First-principles data

r2SCAN+rVV10 shifted to the HSE06 gap gives Rb3La3NpSe8 in R-3m, #166 a refractive index at long wavelengths of 2.17, an electronic permittivity of 4.71, a refractive index at 589 nm of 2.29, a birefringence at long wavelengths of 0.161, a birefringence at 589 nm of 0.215 and an onset of direct absorption at 1 per μm of 2.64 eV.
r2SCAN+rVV10 shifted to the HSE06 gap predicts that Rb2ZrAs2 in Ibam has a refractive index at long wavelengths of 2.56, an electronic permittivity of 6.57, a refractive index at 589 nm of 2.39, a birefringence at long wavelengths of 0.761, a birefringence at 589 nm of 0.778 and an onset of direct absorption at 1 per μm of 1.34 eV.
r2SCAN+rVV10 shifted to the HSE06 gap predicts that PtPuBr6 in C2/m, #12 has a refractive index at long wavelengths of 2.84, an electronic permittivity of 8.07, a birefringence at long wavelengths of 1.537, a birefringence at 589 nm of 2.167, an onset of direct absorption at 1 per μm of 1.18 eV and a theoretical onset above band gap of 0.02 eV.
r2SCAN+rVV10 shifted to the HSE06 gap predicts that Na2CaCuBr5 in Cmc21, #36 has a refractive index at long wavelengths of 1.81, an electronic permittivity of 3.26, a refractive index at 589 nm of 1.84, a birefringence at long wavelengths of 0.014, a birefringence at 589 nm of 0.017 and a Abbe number of 31.
r2SCAN+rVV10 shifted to the HSE06 gap predicts that C9H14N2O2S2 in P-1 has a refractive index at long wavelengths of 1.75, an electronic permittivity of 3.06, a refractive index at 589 nm of 1.79, a birefringence at long wavelengths of 0.236, a birefringence at 589 nm of 0.274 and a Abbe number of 23.
r2SCAN shifted to the HSE06 gap predicts that PbCuP2O7 in P21/c, #14 has a refractive index at long wavelengths of 1.78, an electronic permittivity of 3.16, a refractive index at 589 nm of 1.80, a birefringence at long wavelengths of 0.051, a birefringence at 589 nm of 0.061 and a Abbe number of 41.
r2SCAN+rVV10 shifted to the HSE06 gap predicts that Zn2SnSe4 in P-42m, #111 has a refractive index at long wavelengths of 2.68, an electronic permittivity of 7.19, a refractive index at 589 nm of 2.92, a birefringence at long wavelengths of 0.056, a birefringence at 589 nm of 0.134 and an onset of direct absorption at 1 per μm of 1.52 eV.
r2SCAN+rVV10 shifted to the HSE06 gap predicts that TlCd3Cl7 in C2/m, #12 has a refractive index at long wavelengths of 1.96, an electronic permittivity of 3.84, a refractive index at 589 nm of 2.01, a birefringence at long wavelengths of 0.049, a birefringence at 589 nm of 0.055 and a Abbe number of 28.
r2SCAN+rVV10 shifted to the HSE06 gap predicts that RbK2TlBr4 in P2/m, #10 has a refractive index at long wavelengths of 1.75, an electronic permittivity of 3.07, a refractive index at 589 nm of 1.79, a birefringence at long wavelengths of 0.009, a birefringence at 589 nm of 0.010 and a Abbe number of 25.
r2SCAN+U shifted to the HSE06 gap predicts that barium cobaltite in Cmcm, #63 has a refractive index at long wavelengths of 2.19, an electronic permittivity of 4.79, a refractive index at 589 nm of 2.36, a birefringence at long wavelengths of 0.204, a birefringence at 589 nm of 0.281 and an onset of direct absorption at 1 per μm of 2.85 eV.
r2SCAN shifted to the HSE06 gap with spin–orbit coupling gives Bi7O5F11 in C2, #5 a refractive index at long wavelengths of 2.03, an electronic permittivity of 4.11, a refractive index at 589 nm of 2.08, a birefringence at long wavelengths of 0.106, a birefringence at 589 nm of 0.125 and a Abbe number of 26.
r2SCAN+rVV10 shifted to the HSE06 gap gives C7H8N2O3 in Pnma, #62 a refractive index at long wavelengths of 1.92, an electronic permittivity of 3.68, a refractive index at 589 nm of 2.23, a birefringence at long wavelengths of 0.611, a birefringence at 589 nm of 1.169 and an onset of direct absorption at 1 per μm of 2.33 eV.
r2SCAN shifted to the HSE06 gap predicts that RbKF3 in Imma, #74 has a refractive index at long wavelengths of 1.42, an electronic permittivity of 2.00, a refractive index at 589 nm of 1.43, a birefringence at long wavelengths of 0.197, a birefringence at 589 nm of 0.232 and a Abbe number of 27.
r2SCAN shifted to the HSE06 gap predicts that Cd3UO6 in R-3, #148 has a refractive index at long wavelengths of 2.05, an electronic permittivity of 4.19, a refractive index at 589 nm of 2.10, a birefringence at long wavelengths of 0.020, a birefringence at 589 nm of 0.023 and a Abbe number of 25.
r2SCAN+rVV10 shifted to the HSE06 gap predicts that RbK2PbCl5 in Immm, #71 has a refractive index at long wavelengths of 1.70, an electronic permittivity of 2.89, a refractive index at 589 nm of 1.75, a birefringence at long wavelengths of 0.073, a birefringence at 589 nm of 0.099 and a Abbe number of 21.
r2SCAN shifted to the HSE06 gap predicts that LiNdOSe in P4/nmm, #129 has a refractive index at long wavelengths of 2.25, an electronic permittivity of 5.04, a refractive index at 589 nm of 2.34, a birefringence at long wavelengths of 0.088, a birefringence at 589 nm of 0.101 and a Abbe number of 19.
r2SCAN+rVV10 shifted to the HSE06 gap gives MgZnTe2 in Cm a refractive index at long wavelengths of 2.48, an electronic permittivity of 6.16, a refractive index at 589 nm of 2.68, a birefringence at long wavelengths of 0.029, a birefringence at 589 nm of 0.041 and an onset of direct absorption at 1 per μm of 2.59 eV.
r2SCAN shifted to the HSE06 gap predicts that Ag3SbBr2F6 in C2/m has a refractive index at long wavelengths of 1.77, an electronic permittivity of 3.14, a refractive index at 589 nm of 1.81, a birefringence at long wavelengths of 0.097, a birefringence at 589 nm of 0.106 and a Abbe number of 25.
r2SCAN+U shifted to the HSE06 gap predicts that Mg3NiO4 in Cmmm has a refractive index at long wavelengths of 1.78, an electronic permittivity of 3.17, a refractive index at 589 nm of 1.80, a birefringence at long wavelengths of 0.002, a birefringence at 589 nm of 0.002 and a Abbe number of 51.
r2SCAN shifted to the HSE06 gap gives Sr2ScUS6 in P21/c, #14 a refractive index at long wavelengths of 2.44, an electronic permittivity of 5.97, a refractive index at 589 nm of 2.63, a birefringence at long wavelengths of 0.025, a birefringence at 589 nm of 0.033 and an onset of direct absorption at 1 per μm of 3.04 eV.
r2SCAN+rVV10 shifted to the HSE06 gap predicts that Na5CeS4 in Immm has a refractive index at long wavelengths of 1.83, an electronic permittivity of 3.35, a refractive index at 589 nm of 1.87, a birefringence at long wavelengths of 0.040, a birefringence at 589 nm of 0.045 and a Abbe number of 28.
r2SCAN+rVV10 shifted to the HSE06 gap predicts that Cs3Sc2NpSe6 in C2/m, #12 has a refractive index at long wavelengths of 2.39, an electronic permittivity of 5.73, a refractive index at 589 nm of 2.74, a birefringence at long wavelengths of 0.200, a birefringence at 589 nm of 0.528 and an onset of direct absorption at 1 per μm of 1.85 eV.
r2SCAN shifted to the HSE06 gap predicts that Mg2SiS4 in I-42m, #121 has a refractive index at long wavelengths of 2.01, an electronic permittivity of 4.06, a refractive index at 589 nm of 2.07, a birefringence at long wavelengths of 0.031, a birefringence at 589 nm of 0.031 and a Abbe number of 26.
r2SCAN shifted to the HSE06 gap predicts that RbK2Al3F12 in R-3m, #166 has a refractive index at long wavelengths of 1.37, an electronic permittivity of 1.89, a refractive index at 589 nm of 1.38, a birefringence at long wavelengths of 0.002, a birefringence at 589 nm of 0.002 and a Abbe number of 130.
r2SCAN+rVV10 shifted to the HSE06 gap gives Rb2Ca2US6 in C2/m, #12 a refractive index at long wavelengths of 2.13, an electronic permittivity of 4.52, a refractive index at 589 nm of 2.28, a birefringence at long wavelengths of 0.107, a birefringence at 589 nm of 0.158 and an onset of direct absorption at 1 per μm of 2.90 eV.
r2SCAN+rVV10 shifted to the HSE06 gap predicts that CuAlP2S6 in R3, #146 has a refractive index at long wavelengths of 2.51, an electronic permittivity of 6.29, a refractive index at 589 nm of 2.64, a birefringence at long wavelengths of 0.440, a birefringence at 589 nm of 0.527 and a Abbe number of 15.
r2SCAN shifted to the HSE06 gap predicts that CaCuO2 in P21/m, #11 has a refractive index at long wavelengths of 2.26, an electronic permittivity of 5.09, a refractive index at 589 nm of 2.48, a birefringence at long wavelengths of 0.949, a birefringence at 589 nm of 1.356 and an onset of direct absorption at 1 per μm of 3.19 eV.
r2SCAN+rVV10 shifted to the HSE06 gap gives C10H12N2O4S in P-1, #2 a refractive index at long wavelengths of 1.80, an electronic permittivity of 3.24, a refractive index at 589 nm of 1.87, a birefringence at long wavelengths of 0.396, a birefringence at 589 nm of 0.488 and a Abbe number of 14.
r2SCAN+rVV10 shifted to the HSE06 gap gives C12H12Ag2CoN8 in P-421c, #114 a refractive index at long wavelengths of 1.75, an electronic permittivity of 3.07, a refractive index at 589 nm of 1.78, a birefringence at long wavelengths of 0.019, a birefringence at 589 nm of 0.017 and a Abbe number of 36.
r2SCAN+rVV10 shifted to the HSE06 gap predicts that RbAuGeSe3 in C2/m has a refractive index at long wavelengths of 2.40, an electronic permittivity of 5.76, a refractive index at 589 nm of 2.62, a birefringence at long wavelengths of 0.213, a birefringence at 589 nm of 0.343 and an onset of direct absorption at 1 per μm of 1.90 eV.
r2SCAN+rVV10 shifted to the HSE06 gap gives SrSb2F12 in P-1, #2 a refractive index at long wavelengths of 1.49, an electronic permittivity of 2.22, a refractive index at 589 nm of 1.50, a birefringence at long wavelengths of 0.017, a birefringence at 589 nm of 0.018 and a Abbe number of 87.
r2SCAN+U shifted to the HSE06 gap gives RbSrCeCl6 in P-31c, #163 a refractive index at long wavelengths of 1.52, an electronic permittivity of 2.32, a refractive index at 589 nm of 1.54, a birefringence at long wavelengths of 0.019, a birefringence at 589 nm of 0.020 and a Abbe number of 62.